DFT results

According to r²SCAN+D3(BJ), Na2Ca2AsP (space group P-4m2) has a volume of 26 Å³/atom.

According to GGA-PBEsol, Cd6SnO8 (space group Fm-3m) has a volume of 14 Å³/atom.

At the r²SCAN+rVV10 level, 1T-HfSe2 (space group P-3m1) shows a volume of 25 Å³/atom.

At the HSE level, YZrIn (space group P63/mmc) shows a volume of 25 Å³/atom.